Calculated properties

ZnTiZr (I4mm) by GGA-PBEsol (remark: without LO-TO splitting) → highest-frequency Γ mode without LO–TO splitting 244 cm-1
SrCsH2F (P4/mmm), P = 0.5 GPa by DFT-LDA (remark: without LO-TO splitting) → highest-frequency Γ mode without LO–TO splitting 1177 cm-1
CV2 (P-3m1), +2.4% uniaxial strain along [11-20] by HISS (remark: doubtful: the cells may differ in a second way, such as a distortion that only some of them made, so their differences needn't come from the stated change) → density of electronic states g(E) within roughly 0.2 eV on either side of the Fermi level 0.233 states/eV per atom, mean Fermi velocity ⟨vF⟩ 5.650 10⁵ m/s, strain energy per atom -9.719 meV/atom, uniaxial stress σ (positive in tension) 1.594 GPa
rock-salt SrO (Fm-3m) by GGA-PBEsol → static dielectric constant ε0 19.8; vs measured: static permittivity = 13.1 (rocksalt)
TaWNiCu (Pmmm) by GGA-PBEsol → density of electronic states g(E) within roughly 0.2 eV on either side of the Fermi level 0.759 states/eV per atom, mean Fermi velocity ⟨vF⟩ 3.874 10⁵ m/s, arithmetic mean of the Voigt and Reuss shear moduli 84.66 GPa, aggregate Young's modulus Y (VRH) 227.0 GPa, Poisson's ratio (Voigt–Reuss–Hill average) 0.341, vL (polycrystal) 4.868 km/s
Cu2AgSbTe4 (I-42m), P = 4 GPa by HSE (remark: doubtful) → calculated bandgap 0.46 eV
ScTlFr2Cl6 (Fm-3m) by r²SCAN → volume 34.2 Å3/atom
Ga6PtCa (P4/mmm) by GGA-PBEsol (remark: without LO-TO splitting) → highest-frequency Γ mode without LO–TO splitting 257 cm-1
PdTiBa2O6 (Fm-3m) by PET-OMat-S+D3(BJ) (machine-learned potential) → minimum optical phonon frequency ω_min at the Γ point (imaginary modes negative) 129.8 cm-1, directionally averaged lattice thermal conductivity κL at 300 K 4.964 W m⁻¹ K⁻¹, average lattice thermal conductivity of the isotopically pure crystal at 300 K 4.991 W m⁻¹ K⁻¹
MoHfGe (Pnma), biaxial ε∥ = +3%, (100) plane by GGA-PBEsol → density of electronic states g(E) within roughly 0.4 eV on either side of the Fermi level 0.494 states/eV per atom, strain energy per atom 28.47 meV/atom, average in-plane stress (σxx + σyy)/2 (tensile > 0) 8.717 GPa
Sn2Si2CGe3 (Amm2), P = 4 GPa by MS-PBEl → density of electronic states g(E) within roughly 0.2 eV on either side of the Fermi level 0.122 states/eV per atom
Ge5Si3 (R3m), uniaxially strained by -1.2% along [11-20] by HSE → average transverse strain 0.224 %
Ta6Zr3B2C (C2/m) by AM05 (remark: doubtful: it includes the strain energy of another functional's geometry) → E_f -0.25 eV per atom
Cu3K3P2 (R-3m), P = 4 GPa by r²SCAN (remark: without LO-TO splitting) → highest-frequency Γ mode without LO–TO splitting 399 cm-1
AuPtRhY (Pmmm) by PET-OMAD-S (machine-learned potential) → volume 16.9 Å3/atom
Ti4N (Pm-3m) by GGA-PBEsol → directionally averaged bare plasma frequency 3.806 eV, product of resistivity and electron mean free path, averaged over directions 10.14 10⁻¹⁶ Ω m², Poisson's ratio (Voigt–Reuss–Hill average) 0.276, vL (polycrystal) 7.704 km/s, polycrystalline shear wave velocity 4.286 km/s, θD from the mean sound velocity 589.8 K
PNO (I212121), -1.6% uniaxial strain along [100] by PBEsol+D3(BJ) → strain energy per atom 0.906 meV/atom, uniaxial stress σ (positive in tension) -1.415 GPa
InMnAgTe3 (P1), biaxial ε∥ = +3%, (100) plane by LDA+U → magnetization M 0.00 μB/atom
MgBaO2 (P4/nmm) by r²SCAN → volume 15.1 Å3/atom
Ir2CoV3 (C2/m) by HSE → E_f -0.33 eV per atom
Co2Mo (Cmcm), P = 10 GPa by PBEsol+DMFT → max. long-lived d moment (PM state) 0.246 μ_B, largest instantaneous d-shell moment m_inst 1.752 μ_B, m*/m_band 1.458
ScInN2 (R-3m) by DFT-LDA → hole effective mass (harmonic mean over directions) 0.407 m0
CaY2Cu2Au (I4mm) by MACE-MPA-0 (machine-learned potential) → arithmetic mean of the Voigt and Reuss shear moduli 28.85 GPa, aggregate Young's modulus Y (VRH) 73.78 GPa, C11 99.49 GPa, C12 31.87 GPa, C13 35.81 GPa, C33 93.89 GPa
SnIn2Au2Sb (R3m) by GGA-PBEsol → volume 24.3 Å3/atom
zinc-blende aluminum antimonide, biaxial ε∥ = -1.2%, (001) plane by rSCAN → calculated bandgap 1.36 eV; vs measured: unstrained AlSb (F-43m): band gap = 1.65 eV (300 K)
Na4K3RbS4 (I4mm) by SCAN0 → calculated bandgap 4.46 eV
InAlSb2 (P3m1) by GGA-PBEsol → volume 31.9 Å3/atom
Fe2Na2OS2 (I4/mmm) by GGA-PBEsol → C13 16.75 GPa, C33 86.08 GPa, C44 18.74 GPa, largest single-site spin moment (m_max) 2.803 μ_B, Poisson's ratio (Voigt–Reuss–Hill average) 0.222, vL (polycrystal) 4.861 km/s
Cd5OTe4 (I-4m2) by GGA-PBEsol (remark: without LO-TO splitting) → highest-frequency Γ mode without LO–TO splitting 282 cm-1
BeRbBr2Cl (Cmc2_1) by r²SCAN → volume 30.6 Å3/atom
InRu2Zr (Cmmm) by MACE-MPA-0 (machine-learned potential) → volume 17.2 Å3/atom
GaAl3In2As4P2 (Cm), P = 4 GPa by PET-OMat-S+D3(BJ) (machine-learned potential) (remark: without LO-TO splitting) → highest-frequency Γ mode without LO–TO splitting 420 cm-1